Simulation summary

Within r2SCAN with half a core hole, an O atom (of a hydroxyl; neighbours In at 2.21 Å (which has 6 O), In at 2.25 Å (5 O); H at 0.977 Å; 0.98 Å from the defect) at interstitial H (charge +1; as a hydroxyl; nearest metals Ga at 2.4 Å, In at 2.6 Å, In at 2.7 Å, In at 2.9 Å and In at 3.0 Å) in a-InGaZnO (In:Ga:Zn = 1:2:1) (spectrum broadened by 1 eV, photon energies calibrated using the experimental ZnO peak) (remark: such values missed their lab check; a learned potential made the glass) is found to have an O K-edge absorption onset at a cross section of 0.25 Mb of 533.16 eV, an O K-edge XAS centroid (528–548 eV) of 539.74 eV, an O K-edge XANES peak energy (peak 1 of 3) of 534.7 eV, a position of the 2nd of 3 oxygen K-edge absorption peaks of 536.5 eV and an E_peak (O K-edge absorption, peak 3 of 3) of 539.6 eV. Within LAK with a full core hole on r2SCAN geometries, an O atom (neighbours Ga at 1.86 Å (which has 4 O), In at 2.10 Å (5 O), In at 2.15 Å (5 O)) in a-InGaZnO4 model prepared by cooling at 270 K/ps (defect-free quenched configuration #1, spectral broadening 1 eV, measured ZnO peak used as the energy calibration standard) (remark: such values missed their lab check; a learned potential made the glass) is found to have an O K-edge absorption onset at a cross section of 0.25 Mb of 531.62 eV, an O K-edge XAS centroid (528–548 eV) of 538.21 eV, an O K-edge XANES peak energy (peak 1 of 4) of 533.1 eV, a position of the 2nd of 4 oxygen K-edge absorption peaks of 536.8 eV, an E_peak (O K-edge absorption, peak 3 of 4) of 541.1 eV and an O K-edge NEXAFS peak position (4th of 4) of 546.6 eV. An O atom (neighbours Ga at 1.82 Å (which has 4 O), Zn at 1.98 Å (4 O), Zn at 2.04 Å (4 O), Zn at 2.13 Å (5 O)) in amorphous In-Ga-Zn oxide (In:Ga:Zn = 1:1:4) (defect-free, quenched sample 3, 1 eV broadening, energy scale calibrated to ZnO's measured peak) was studied in r2SCAN with half a core hole (remark: such values missed their lab check; a learned potential made the glass), where its O K-edge absorption onset at a cross section of 0.25 Mb equals 532.32 eV, its O K-edge XAS centroid (528–548 eV) equals 539.14 eV, its O K-edge XANES peak energy (peak 1 of 3) equals 535.9 eV, its position of the 2nd of 3 oxygen K-edge absorption peaks equals 538.6 eV and its E_peak (O K-edge absorption, peak 3 of 3) equals 547.4 eV. Within r2SCAN with half a core hole, an O atom (of a hydroxyl; neighbours In at 2.22 Å (which has 6 O), In at 2.26 Å (6 O), In at 2.60 Å (7 O); H at 0.975 Å; 0.97 Å from the defect) at interstitial H (charge +1; as a hydroxyl; nearest metals In at 2.6 Å, In at 2.7 Å, In at 2.8 Å, Ga at 2.9 Å and In at 3.5 Å) in amorphous In-Ga oxide (In:Ga = 3:1) (1 eV broadening, energy scale calibrated to ZnO's measured peak) (remark: such values missed their lab check; a learned potential made the glass) is found to have an O K-edge absorption onset at a cross section of 0.25 Mb of 533.50 eV, an O K-edge XAS centroid (528–548 eV) of 539.58 eV, an O K-edge XANES peak energy (peak 1 of 2) of 535.6 eV and a position of the 2nd of 2 oxygen K-edge absorption peaks of 539.6 eV. Within r2SCAN with half a core hole, an O atom (neighbours Ga at 1.89 Å (which has 5 O), In at 2.02 Å (6 O), In at 2.19 Å (5 O)) in a-In-Ga-O (cation ratio In:Ga = 1:1) (defect-free quenched configuration #1, spectral broadening 1 eV, measured ZnO peak used as the energy calibration standard) (remark: such values missed their lab check; a learned potential made the glass) is found to have an O K-edge absorption onset at a cross section of 0.25 Mb of 531.34 eV, an O K-edge XAS centroid (528–548 eV) of 538.85 eV, an O K-edge XANES peak energy (peak 1 of 3) of 533.8 eV, a position of the 2nd of 3 oxygen K-edge absorption peaks of 540.0 eV and an E_peak (O K-edge absorption, peak 3 of 3) of 542.4 eV. An O atom (neighbours Zn at 1.92 Å (which has 4 O), Zn at 2.01 Å (4 O), Zn at 2.04 Å (4 O), In at 2.09 Å (6 O)) in amorphous In-Zn oxide (In:Zn = 1:3) (defect-free, quenched sample 3, 1 eV broadening, energy scale calibrated to ZnO's measured peak) was studied in LAK with a full core hole on r2SCAN geometries (remark: such values missed their lab check; a learned potential made the glass), where its O K-edge absorption onset at a cross section of 0.25 Mb equals 531.81 eV, its O K-edge XAS centroid (528–548 eV) equals 538.65 eV, its O K-edge XANES peak energy (peak 1 of 3) equals 534.2 eV, its position of the 2nd of 3 oxygen K-edge absorption peaks equals 536.0 eV and its E_peak (O K-edge absorption, peak 3 of 3) equals 538.6 eV. An O atom (neighbours Zn at 1.93 Å (which has 4 O), In at 2.07 Å (5 O), In at 2.12 Å (5 O)) in a-InGaZnO (In:Ga:Zn = 5:1:6) (defect-free quenched configuration #4, spectral broadening 1 eV, measured ZnO peak used as the energy calibration standard) was studied in r2SCAN with half a core hole (remark: such values missed their lab check; a learned potential made the glass), where its O K-edge absorption onset at a cross section of 0.25 Mb equals 531.19 eV, its O K-edge XAS centroid (528–548 eV) equals 538.50 eV, its O K-edge XANES peak energy (peak 1 of 3) equals 533.2 eV, its position of the 2nd of 3 oxygen K-edge absorption peaks equals 538.0 eV and its E_peak (O K-edge absorption, peak 3 of 3) equals 545.6 eV. Within LAK with a full core hole on r2SCAN geometries, an O atom (neighbours Zn at 1.91 Å (which has 4 O), Zn at 1.98 Å (4 O), Zn at 1.99 Å (4 O), Zn at 2.08 Å (5 O)) in amorphous In-Ga-Zn oxide (In:Ga:Zn = 1:3:6) (defect-free, quenched sample 1, 1 eV broadening, energy scale calibrated to ZnO's measured peak) (remark: such values missed their lab check; a learned potential made the glass) is found to have an O K-edge absorption onset at a cross section of 0.25 Mb of 531.88 eV, an O K-edge XAS centroid (528–548 eV) of 538.34 eV and an energy of the sole O K-edge XANES peak of 535.8 eV.